Ag2HgSiS3Se(010) (Cm), 11.8-Å-thick slab by HSE06 => specific surface energy 0.3 J/m^2
PdPtGe (P31m), aluminum-on-germanium substitution (Al_Ge) (next to 6 Pd and 3 Pt), substituted fraction x = 1/9 by PBEsol => average DOS within approximately ±0.4 eV of the Fermi level 0.266 states/eV per atom
BaFeRhAs2(100) (I-4m2), 7.9-Å-thick slab by PBEsol+DMFT => largest paramagnetic-state d-shell local moment at long times 2.135 μ_B, max. instantaneous d moment 2.442 μ_B
V4C3 (Cmmm), neutral carbon monovacancy (v_C) (site 1 of 2), 28-atom supercell, V-rich conditions by WC (remark: doubtful: it includes the strain energy of another functional's geometry) => formation enthalpy 0.9 eV
AuSn2Sb (R3m) by MS-B86bl (remark: doubtful) => average DOS within approximately ±0.4 eV of the Fermi level 0.515 states/eV per atom
HfRhCuAl(110) (F-43m), 4.4-Å-thick slab by MACE-MPA-0 (machine-learned potential) => specific surface energy 1.5 J/m^2
xilingolite (Pb3Bi2S6) by HSE06 => theoretical largest Eg near the Fermi energy 1.141 eV, theoretical electronic gap between occupied and empty levels 1.141 eV
CoPt3Se6 (R-3) by PBEsol => elastic stiffness coefficient c33 51.18 GPa, elastic stiffness coefficient c44 19.67 GPa, maximum phonon frequency at Γ (simulation cell) 233.0 1/cm, Poisson's ratio (Voigt–Reuss–Hill average) 0.321, aggregate compressional wave velocity VP 3.156 km s⁻¹, aggregate shear-wave velocity VS 1.620 km s⁻¹
Y2AgGe2 (P4/mbm), neutral antisite silver on the yttrium sublattice (Ag_Y), supercell of 30 atoms by PBEsol => average DOS within approximately ±0.4 eV of the Fermi level 0.448 states/eV per atom
YSc2InN4(110) (Imma), 4.6-Å-thick slab by r2SCAN => EA 2.3 eV
kesterite Cu2ZnGeS4 (I-4), Ta substituting for Ge, 1 in 4 by PBEsol (remark: doubtful: the moment doesn't fit the electron count, so bands are partly filled on this k-mesh) => cell spin magnetic moment 0.703 μ_B, maximum local spin moment 0.390 μ_B
Ti2TaSi6(001) (C222), 13.1-Å-thick slab by r2SCAN => ⟨dNN⟩ 2.566 angstrom, film thickness (nucleus to nucleus) 10.97 angstrom, shortest interatomic distance d_min 2.511 angstrom